* Nb5SiAs2 (C2/c): HSE D(E) averaged from about 0.4 eV below to about 0.4 eV above E$_{F}$ 0.425 states/eV per atom
* AuCoS$_{2}$ (P2/c, No. 13), Pb$_{Au}$, sublattice concentration 1/8: HSE energy of substitution 0.71 eV
* Sr$_{2}$PdCuAs$_{4}$, film, in (110) orientation,, thickness ≈ 8 Å, indices referred to the ordered cell, Pt substituted for the outermost Pd: HSE work function Φ 3.86 eV
* GeSi$_{7}$ (P-4m2, No. 115): HSE theoretical widest DOS gap near the Fermi level E$_{F}$ 1.106 eV, theoretical highest occupied to lowest unoccupied eigenvalue gap 1.106 eV
* Ru3Co (P63/mmc): r²SCAN D(E) averaged from about 0.2 eV below to about 0.2 eV above E$_{F}$ 0.896 states/eV per atom
* Al7P3As4 (R3m), neutral Al vacancy (site 1 of 7), 56-atom cell, from the pure elements: PET-OMat-S (machine-learned potential) defect formation energy 3.88 eV
* Sn$_{4}$Ge$_{4}$SeTe$_{7}$ (P1, No. 1), Se$_{Te}^{×}$ (site 3 of 7), 32-site supercell: HSE theoretical widest DOS gap near the Fermi level E$_{F}$ 0.531 eV, theoretical highest occupied to lowest unoccupied eigenvalue gap 0.531 eV
* Mo9NiSi6 (C2), neutral Si-on-Mo antisite (15-fold site), 32-atom cell, from the pure elements: HSE (remark: doubtful: it includes the strain energy of another functional's geometry) defect formation energy 1.62 eV
* LiCuAl$_{2}$Se$_{4}$ (I-42m, No. 121): SCAN+rVV10 enthalpy of formation -0.96 eV/atom
* Ta$_{4}$ZnGaC$_{2}$ (P-6m2, No. 187), (11-20) slab, slab thickness = 6.2 Å: r²SCAN D(E) averaged from about 0.2 eV below to about 0.2 eV above E$_{F}$ 0.573 states/eV per atom
* AgP$_{2}$BiS$_{6}$ (P-1, No. 2), Zr$_{Bi}$, sublattice concentration 1/4: r2SCAN+D3(BJ) net spin magnetic moment per cell 1 Bohr magnetons, largest local magnetic moment (spin contribution) 0.517 Bohr magnetons
* Ba$_{5}$Ga$_{2}$Al$_{3}$Sn (P-6m2, No. 187): MS-B86bl (remark: doubtful: it includes the strain energy of another functional's geometry) enthalpy of formation -0.46 eV/atom
* MgB4 (Pnma), Cu substituting for B (6-fold site), 1 in 32: HSE03 (remark: doubtful: the k-mesh, or the interpolation on it, may be too coarse) theoretical highest occupied to lowest unoccupied eigenvalue gap 0.000 eV
* PtPd$_{6}$Au (P4/mmm, No. 123), V$_{Pd}^{×}$ (next to 2 Au, 8 Pd and 2 Pt), 32 atoms per supercell, pure elements as reference: r2SCAN+SOC (remark: doubtful: it includes the strain energy of another functional's geometry) defect formation energy 1.16 eV
* Al$_{2}$NAs (Pmn2$_{1}$, No. 31): HSE theoretical VBM–CBM gap 0.00 eV
* Pd2In3 (P-3m1), Sb substituting for In (11-fold site), 1 in 18: GGA-PBEsol (remark: doubtful) D(E) averaged from about 0.4 eV below to about 0.4 eV above E$_{F}$ 0.310 states/eV per atom